Computed values

formula; space group; case; theory; remark; axial ⁹¹Zr hyperfine coupling b (A∥ = a + 2b) [MHz]
HZO; Pc, monoclinic; pair made of O-site C and Hf-site Si, polar orthorhombic phase, Hf and Zr in alternate (001) planes, charge -1, spin 1/2, on the O site with 2 Hf and 2 Zr at a mean 2.19 Å, about C1 symmetry, nucleus: Zr with 6 O at 2.04 to 2.28 Å and 1 C at 2.33 Å, 2.33 Å from the atom with the most spin; r2SCAN on HSE06 geometries; "this charge is never the stable one; the isotropic part lacks core polarization; in a test radical the isotropic part was over 25% off the all-electron value"; -6.89